Within HSE06, CsSrAs [Pnma] is found to have a computed least direct gap of 2.27 eV and a computed band gap with spin-orbit coupling of 2.20 eV. Within r²SCAN, Ca4Pt3Ge [Pmm2, #25] is found to have a states at the Fermi level per eV per atom of its element (Ca 3d) of 0.30, a states at the Fermi level per eV per atom of its element (Pt 5d) of 0.19, a states at the Fermi level per eV per atom of its element (Ge 4s) of 0.017 and a states at the Fermi level per eV per atom of its element (Ge 4p) of 1.08.